Computed values

| Compound | Case | Functional | Remark | Average I nearest-neighbor distance [Å] | I off-center displacement [Å] | Average nearest-neighbor distance of the replaced atom in the undoped crystal [Å] |
|---|---|---|---|---|---|---|
| ZnTe (F-43m) with I on 3.12% of the Te sites (5.6×10²⁰ cm⁻³) | periodic array of neutral dopants, at the undoped r2SCAN+rVV10 lattice, site symmetry -43m | r²SCAN | not checked against measurements | 2.843 | 0.00 | 2.633 |